Fm-3m Co2MnGe(100) on C2/m Ni3Sn4(001) by r²SCAN+rVV10 => work of separation 3.91 J/m², shortest distance across 2.45 Å, contact potential -0.13 eV
Ru2Si contact on Si(110), with Sr segregation by r2SCAN meta-GGA => interface energy -0.36 J/m²
RhPb2 on GaN(000-1) by r²SCAN with HSE06 band edges (remark: this method failed its lab check) => electron barrier 2.37 eV, hole barrier 0.79 eV
P3_121 Se(10-10) on top of I4/mmm BaO2(001) by r²SCAN+rVV10 => work of separation 0.32 J/m², shortest distance across 2.74 Å, interface dipole 0.42 eV